Computed values

PBE0@PBE gives tetragonal potassium hexachlorostannate (under uniaxial strain of +3% in the [001] direction) a calculated band gap of 4.93 eV.